DFT results

crystal  case  method  remark  result
gaseous Mo(CF3)Cl5⁻  doublet, anion of: pentachloro(trifluoromethyl)molybdenum  ωB97X-D3(BJ)  -  Mo partial atomic charge (Hirshfeld) 0.56 e; CF3 Hirshfeld charge -0.29 e; least positive Hirshfeld charge at a single Cl center -0.31 e; maximum Cl partial atomic charge (Hirshfeld) -0.22 e; Hirshfeld spin population ρ_spin(Mo) 0.84; Hirshfeld spin population of the trifluoromethyl group -0.03
gaseous MoCpCl(CO)⁺  doublet, cation of: carbonylchloro(cyclopentadienyl)molybdenum  ωB97X-D3(BJ)  a ground state's spin is unsure  Mo partial atomic charge (Hirshfeld) 0.58 e; Hirshfeld (stockholder) charge of coordinated cyclopentadienyl 0.36 e; Cl partial atomic charge (Hirshfeld) -0.07 e; Hirshfeld charge on the CO ligand 0.12 e; Hirshfeld spin population ρ_spin(Mo) 0.91; cyclopentadienyl ligand spin population from Hirshfeld analysis 0.07